First-principles data

crystal & symmetry & theory & energy of formation [eV per atom] \\
\hline
monoclinic Bi2In2LaSb2Y & Pm & r2SCAN+rVV10 & -0.70 \\
rhombohedral LiMgNbO6Ti & R3 & r2SCANh & -3.04 \\
Hf2BeSi & Amm2 & r²SCAN & -0.65 \\
trigonal C2Cs2Pd & P-3m1 & r2SCAN+rVV10 & -0.05 \\
MgHf2Ir4Cd & I41/amd & GGA-PBEsol & -0.64 \\
orthorhombic Cu2O11Ta4 & Ama2 & r²SCAN & -2.58 \\
rhombohedral Au3Cu3Nb2Se8 & R3m & r2SCANh & -0.54 \\
rhombohedral B2MgN2 & R-3m & r²SCAN & -0.69 \\